{"formula": "rhombohedral SrCu4Sb2", "sg": "R-3m", "xc": "PET-OMat-S (machine-learned potential)", "formation enthalpy [eV/atom]": -0.25}
{"formula": "Rh2Cu3", "sg": "R-3m", "case": "+1.5% biaxial strain in the (0001) plane, other dimensions held", "xc": "DFT-PBEsol", "near-Fermi-level density of states (DOS, window half-width ≈ 0.2 eV) [states/eV per atom]": 0.898, "E(ε) − E(0) [meV per atom]": 8.670, "mean in-plane stress (negative in compression) [GPa]": 6.984}